DFT results

We ran r²SCAN on Rh2CoRu5Ni4 (space group Cm) and found that its E<sub>form</sub> is 0.1 eV per atom.
We ran PBEsol+DMFT on a Nb-for-Hf substitution in ordered Hf<sub>0.5</sub>Zr<sub>1.5</sub>N (space group Cmmm) (on 1 of 4 sublattice sites) and found that its largest local d moment surviving at long times in the paramagnet is 0.087 μ_B and its maximum short-time (τ = 0) d-shell moment is 1.699 μ_B.
We ran GGA-PBEsol on a neutral Zr self-interstitial in Zr<sub>3</sub>GaC<sub>2</sub> (zirconium gallium carbide) (space group P6<sub>3</sub>/mmc) (36 atoms per supercell) and found that its DOS near E<sub>F</sub> (about ±0.4 eV) is 0.269 states/eV per atom.
We ran HSE on the Y-Zr-Ti-Ni compound YZrTiNi<sub>9</sub> (space group R3m) and found that its calculated band gap is 0.0 eV.
When the (010) surface of Au2Ag7Ga2 (space group C2/m) (8.0 Å film) is calculated with vdW-DF-C09, the E<sub>vac</sub> − E<sub>F</sub> is 4.3 eV.
When a neutral Cu interstitial defect in In<sub>3</sub>GaTe<sub>2</sub>Se<sub>2</sub> (space group Pm) (relative to the pure elements, supercell of 32 atoms) is calculated with vdW-DF-C09 (remark: doubtful: it includes the strain energy of another functional's geometry), the formation energy is 1.6 eV.
We ran HSE on a Bi-for-S substitution (next to 1 S) in BaPd<sub>2</sub>S<sub>4</sub> (barium palladium sulfide) (space group P2<sub>1</sub>/m) (on 1 of 16 sublattice sites) and found that its calculated maximum bandgap in the neighbourhood of the Fermi energy is 0.429 eV, its calculated energy gap between occupied and unoccupied states is 0.429 eV, its total spin moment per cell is 1 μ_B and its highest spin moment of any atom is 0.259 μ_B.
We ran r2SCAN+rVV10 on a Se-for-S substitution (site 6 of 8) in Hf<sub>2</sub>ZrTaS<sub>8</sub> (hafnium zirconium tantalum sulfide) (space group Cm) (on 1 of 16 sublattice sites) and found that its DOS near E<sub>F</sub> (about ±0.4 eV) is 0.275 states/eV per atom.
When the (0001) surface plane of Ti<sub>6</sub>Sn<sub>2</sub>O (titanium tin oxide) (space group P-3m1) (14.2 Å thin film) is calculated with HSE, the calculated band gap is 0.0 eV.
We ran BLYP on the (010) surface plane of Ni<sub>2</sub>SeTe<sub>2</sub> (space group P-1) (10.6 Å thin film) and found that its DOS near E<sub>F</sub> (about ±0.2 eV) is 0.766 states/eV per atom.
When a Zn-for-Cu substitution in U-Au-Cu compound UAuCu<sub>4</sub> (space group F-43m) (25% Zn-doped) is calculated with r²SCAN (remark: not the ground state), the DOS near E<sub>F</sub> (about ±0.4 eV) is 0.541 states/eV per atom, the degree of spin polarisation around E<sub>F</sub> is 69.04 %, the total spin moment per cell is 2.097 μ_B and the highest spin moment of any atom is 2.039 μ_B.
When a vanadium-for-Ta substitution (site 2 of 3) in Ta-Mo compound Ta<sub>6</sub>Mo (space group I4/mmm) (on 1 of 30 sublattice sites) is calculated with GGA-PBEsol, the substitution energy E<sub>sub</sub> is 0.2 eV.
We ran r²SCAN on a neutral vacancy on the Rb sublattice (14-fold site) in Rb<sub>5</sub>NaO<sub>2</sub>Te (space group P4/mmm) (36 atoms per supercell) and found that its total spin moment per cell is 1 μ_B and its highest spin moment of any atom is 0.196 μ_B.
When the (001) surface plane of Zn-In-Ga compound ZnInGa (space group C2/m) (11.9 Å thin film) is calculated with PET-OMAD-S (machine-learned potential), the surface energy is 0.8 J m⁻².
When Ga substituting for Pb (site 2 of 2) in LiIrPb2O6 (space group R3) (1 in 8) is calculated with vdW-DF3-opt1 (remark: doubtful: it includes the strain energy of another functional's geometry), the substitution energy E<sub>sub</sub> is -0.7 eV.
When the (110) surface plane of Ta-V-Mo compound Ta<sub>5</sub>VMo<sub>4</sub> (space group P4/mmm) (9.0 Å thin film) is calculated with GGA-PBEsol, the DOS near E<sub>F</sub> (about ±0.2 eV) is 0.948 states/eV per atom.
We ran HSE06+D3(BJ) on Ta<sub>2</sub>CrS<sub>6</sub> (tantalum chromium sulfide) (space group C2/m) and found that its DOS near E<sub>F</sub> (about ±0.2 eV) is 0.213 states/eV per atom, its degree of spin polarisation around E<sub>F</sub> is -45.25 % and its highest spin moment of any atom is 2.814 μ_B.
We ran GGA-PBEsol on a Ta-for-Pd substitution in kotulskite (palladium monotelluride) (on 1 of 16 sublattice sites) and found that its DOS near E<sub>F</sub> (about ±0.4 eV) is 0.556 states/eV per atom.
We ran DFT-LDA on the (001) surface of NaCdSbS3 (space group C2/c) (16.5 Å film) and found that its calculated direct band gap is 2.001 eV.
We ran r²SCAN on Sc4O (space group C2/c) and found that its DOS near E<sub>F</sub> (about ±0.4 eV) is 1.339 states/eV per atom.
We ran HSE on a neutral vacancy on the Ag sublattice in Sc-Au-Ag-Ga compound Sc<sub>4</sub>Au<sub>2</sub>AgGa (space group R-3m) (relative to the pure elements, supercell of 32 atoms) (remark: doubtful: it includes the strain energy of another functional's geometry) and found that its formation energy is 1.0 eV.
We ran HSE on the (110) surface plane of V-Mo compound V<sub>4</sub>Mo<sub>5</sub> (space group C2/m) (11.2 Å thin film) and found that its DOS near E<sub>F</sub> (about ±0.2 eV) is 0.622 states/eV per atom.
When a neutral Zr vacancy in HfZrCu6 (space group Pmm2) (32-atom cell, from the pure elements) is calculated with PET-OMat-S (machine-learned potential), the formation energy is 2.6 eV.
We ran r2SCAN+rVV10 on the (11-20) surface of Ca2AsI (space group R-3m) (6.5 Å film) and found that its VBM depth below vacuum is 3.8 eV.